DFT results

compound, symmetry, system, theory, remark, result
KClF2, "P63/mmc, hexagonal", -, GGA-PBEsol, -, low-frequency dielectric constant 5.9
ZrTiAs2, "P63mc, hexagonal", -, r2SCAN+D3(BJ), -, cell volume per atom 18.5 Å³/atom
NbCoSi, P-62m, -, r²SCAN, "doubtful: the average over energy may be far from the value at the Fermi level itself, and can even change the other way", N(E) within ~0.2 eV of E_F 0.768 states/eV per atom
Li2InGaS4, "I-4, tetragonal", -, optB88-vdW, -, CBM effective mass 0.33 m_e
Cu2SnS3, "Imm2, orthorhombic", -, HSE03, without LO-TO splitting, top zone-centre optical mode 368 cm-1
Ta7Mo, "Cmmm, orthorhombic", -0.8% biaxial strain in the (010) plane, EAM (force field), -, E_strained − E_unstrained 1.669 meV per atom; average of the two in-plane principal stresses (tension taken as positive) -1.893 GPa
ZnPtPd2, "P4/mmm, tetragonal", -, GGA-PBEsol, -, N(E) within ~0.2 eV of E_F 0.945 states/eV per atom; Voigt–Reuss–Hill shear modulus 54.20 GPa; E_VRH 149.4 GPa; C11 239.8 GPa; C12 183.2 GPa; C13 184.7 GPa
InAl3NSb3, "R3m, rhombohedral", -, GGA-PBEsol, -, formation enthalpy 0.00 eV/atom